{"compound": "Ge1 Ho1 Nb1", "space_group": "P4/nmm", "system": "(001) facet", "method": "r²SCAN", "non-dissociative N₂ adsorption energy with the r2SCAN functional [eV]": -1.12}
{"compound": "Hf2 O1 Zr1", "space_group": "Cc", "system": "(021) facet", "method": "r²SCAN", "non-dissociative N₂ adsorption energy with the r2SCAN functional [eV]": -4.07}